| Compound | Symmetry | System | Functional | Fermi surface complexity factor at an electron concentration of 10¹⁹ cm⁻³ and 600 K | Peak σS² along the most favorable axis relative to σS² along the least favorable axis at equal n-type doping (600 K) | N$_{v}$*K* for 10¹⁹ holes/cm³ at T = 600 K | Best-to-worst-axis S²σ ratio at 600 K, at the hole concentration that maximizes the best-axis S²σ |
|---|---|---|---|---|---|---|---|
| KSnSb | P6$_{3}$mc, hexagonal | temperature: 600, doping: 19 | DFT-r2SCAN | 7.3 | 2.6 | 1.3 | 4.5 |